Computed values

Compound, Symmetry, System, Theory, Remark, Result
hexagonal Ti3SiC2, No. 194, Mo interstitial migration, r²SCAN, not checked against measurements, migration barrier (within the (001) plane) 0.54 eV; solution energy at the highest saddle (against bulk Mo) 2.64 eV
α-quartz GeO2, P3121, "Sn migration by the interstitial mechanism, path: the lowest for long-range travel along one line, charge +4", GGA-PBEsol, depends on the cell's size; not checked against measurements, migration barrier 0.86 eV
tetragonal Ta4N3, No. 139, "W interstitial migration, rock-salt (B1) derivative with ordered vacancies", PBEsol on r2SCAN geometries, not checked against measurements, migration barrier (within the (001) plane) 2.58 eV; migration barrier (in all three dimensions) 3.06 eV; solution energy at the highest saddle (against bulk W) 11.57 eV
cubic Al2Pt, No. 225, "Li diffusing by the vacancy mechanism, replacing aluminum, with an aluminum-site vacancy as its partner", optB86b-vdW on r2SCAN geometries, not checked against measurements; activation energies built on it missed their lab check, migration barrier (in all three dimensions) 0.89 eV; top of the highest hop in which the guest moves (above the lowest guest-vacancy pair) 0.23 eV
diffusion of the pair of substitutional Mn and a vacancy on Al sites along the Σ5 (310)[001] symmetric tilt grain boundary in CsCl-type IrAl, -, -, RPBE, not checked against measurements, migration barrier (along [001]) 1.10 eV
orthorhombic TiSi, No. 62, "Nb interstitial migration, a > c > b", PBEsol on r2SCAN geometries, not checked against measurements; a lower path may be missing, "migration barrier (within the (100) plane) 1.53 eV; migration barrier (in all three dimensions) 1.57 eV; solution energy at the highest saddle (against bulk Nb) 6.66 eV; migration barrier as a true interstitial, never resting on a host atom's site 0.85 eV"
diffusion of the interstitial C along the coincidence interface of C54 TiSi2(001) with N-terminated wurtzite AlN(000-1), -, "matched at 4:9 surface cells, rotated by 0.1°, AlN strained by 2.5% and 1.9%, with a the shortest axis and c the longest", RPBE, the same calculation in r2SCAN missed its lab check; an idealized interface, "migration barrier (along [110]) 1.79 eV; migration barrier (in the plane, perpendicular to [110]) 1.98 eV; migration barrier in the easiest direction minus the bulk's 0.96 eV; migration barrier in the easiest direction minus the bulk's, plus the segregation energy -1.20 eV"
diffusion of the interstitial F in bulk CsCl-type NiAl, -, -, GGA-PBEsol, not checked against measurements, migration barrier 0.24 eV
diffusion of the Mo vacancy along the (112)[1-10] symmetric tilt grain boundary in C11b MoSi2, -, -, r²SCAN, not checked against measurements, "migration barrier (along [1-10]) 3.59 eV; migration barrier (along [11-1]) 4.04 eV; migration barrier in the easiest direction minus the bulk's -2.31 eV; migration barrier in the easiest direction minus the bulk's, plus the segregation energy -3.22 eV"
hexagonal TaB2, No. 191, Si interstitial migration, HSE06 on r2SCAN geometries, not checked against measurements; a lower path may be missing; a hybrid on so coarse a k-mesh is unreliable in a metal, migration barrier (within the (001) plane) 3.76 eV
cubic NbC, No. 225, "Os diffusing by the vacancy mechanism, replacing carbon, with a carbon-site vacancy as its partner", PBEsol on r2SCAN geometries, not checked against measurements; the ideal crystal is unstable in this method; activation energies built on it missed their lab check, migration barrier (in all three dimensions) 2.30 eV; top of the highest hop in which the guest moves (above the lowest guest-vacancy pair) 1.11 eV
Ru2Al3, I4/mmm, "Mg migration by the vacancy mechanism, on Al's site, paired with a vacancy of Al", RPBE on r2SCAN geometries, not checked against measurements; an upper bound; activation energies built on it missed their lab check, migration barrier (within the (001) plane) 1.00 eV; upper bound on the migration barrier (in all three dimensions) 3.29 eV; top of the highest hop in which the guest moves (above the lowest guest-vacancy pair) 0.48 eV
zincblende ZnSe, No. 216, "F interstitial migration, path: the lowest for long-range travel, charge -1", GGA-PBEsol, not checked against measurements, migration barrier 1.08 eV; migration volume (positive if pressure raises the barrier) -1.7 Å³; slope of the migration barrier with tensile biaxial strain in the (001) plane (minimum over orientations) -31 meV/%; slope of the migration barrier with tensile biaxial strain in the (001) plane (maximum over orientations) 24 meV/%; slope of the migration barrier with tensile strain under uniaxial stress along [110] (minimum over orientations) -54 meV/%; slope of the migration barrier with tensile strain under uniaxial stress along [110] (maximum over orientations) 23 meV/%
Ti2AlC, P63/mmc, Zn migration by the interstitial mechanism, optB86b-vdW on r2SCAN geometries, not checked against measurements, migration barrier (within the (001) plane) 0.32 eV; upper bound on the migration barrier (in all three dimensions) 6.94 eV; solution energy at the highest saddle (against bulk Zn) 0.80 eV
Ir, Fm-3m, "Be migration by the vacancy mechanism, on Ir's site, paired with a vacancy of Ir", RPBE on r2SCAN geometries, not checked against measurements, migration barrier (in all three dimensions) 1.63 eV; top of the highest hop in which the guest moves (above the lowest guest-vacancy pair) 0.26 eV; solute-vacancy binding energy (positive if they attract) -0.08 eV
diffusion of the interstitial N along the coincidence interface of tetragonal WSi2(110) with Ti-terminated TiN(111), -, "domain-matched at 4:9 surface unit cells, 0.2° twist, TiN carrying strains of 1.2% and 0.4%", r²SCAN, this method missed its lab check; an idealized interface, "migration barrier (along [-111]) 2.09 eV; migration barrier (in the plane, perpendicular to [-111]) 2.09 eV; migration barrier in the easiest direction minus the bulk's 1.20 eV; migration barrier in the easiest direction minus the bulk's, plus the segregation energy -2.68 eV"